Calculated properties

With DFT (PBEsol), we obtain for LiNaTa2Se6 (space group Amm2) an enthalpy of formation of -0.61 eV atom⁻¹. With DFT (PBEsol), we obtain for Ta4ReWMn2 (space group Pmm2) a DOS within ~0.4 eV of E_F of 0.492 states/eV per atom. Calculations on Ta4V2FeRu (space group P4/mmm) (SL with (m, n) = (1, 1)) with PBEsol+DMFT yield a largest persistent d-electron local moment in the paramagnet of 0.342 Bohr magnetons, a largest unscreened (instantaneous) d-shell local moment of 1.820 Bohr magnetons and a mass enhancement factor of 1.307. With r2SCAN meta-GGA, we obtain for Ag2AlGaS4 (space group I-4) (1 + 1 superlattice) a m_h* (harmonic average over directions) of 0.759 mₑ. With r2SCAN meta-GGA, we obtain for Mn2FeIr2CoAlGa (space group Pmm2) (SL with (m, n) = (1, 1)) a mean atomic volume of 13.2 A^3/atom. With MS-B86bl, we obtain for Ta2W (space group P4/mmm) a DOS within ~0.4 eV of E_F of 0.924 states/eV per atom. Calculations on TaNbB4 (space group P6/mmm) (SL with (m, n) = (2, 2)) with DFT (PBEsol) yield a computed energy band gap of 0.00 eV. Calculations on Ni3Sb (space group P6_3/mmc) with PET-OMat-S (machine-learned potential) yield an enthalpy of formation of -0.13 eV atom⁻¹. Experiment gives Ni3Sb (δ, Pmmn) a formation enthalpy of -75.3 kJ/mol. Calculations on tetragonal lead titanate (space group P4mm) with DFT (PBEsol) (remark: doubtful: it relaxed to a cell whose proportions differ from the given one's by over 8%) yield a computed energy band gap of 1.63 eV. With PBEsol+DMFT, we obtain for Fe2PtNi3 (space group P4/mmm) a computed energy band gap of 0.00 eV. Calculations on a sheet of CdBr2 with PBEsol+D3 yield an ionisation energy of 7.34 eV. With r2SCAN meta-GGA, we obtain for CsNaZn2AsP (space group P4mm) (SL with (m, n) = (1, 1)) a m_e* of 0.25 mₑ.